* SiHCl3* dissociation into SiHCl2* and Cl* on Si-terminated Mo3Si(110) with 7.4 preadsorbed Br atoms per nm², 1.35 nm² cell: rev-vdW-DF2 (remark: the barrier may be too high, as the path starts above the reactants' lowest state; the layer rearranges into a higher form than its reference, and a lower one may exist; a lower path may have been missed) Cl-Si bond length in the transition state (breaking bond) 2.60 Å, magnitude of the TS imaginary frequency with the slab atoms held fixed 40 1/cm, total net Bader charge of the adsorbed species in the TS geometry -0.41 e, zero-point energy correction to the forward activation energy -0.03 eV